formula & symmetry & theory & V/N [Å³/atom] \\
\hline
Sc₂SSe₂ & R3m, #160 & HSE06+D3(BJ) & 22.0 \\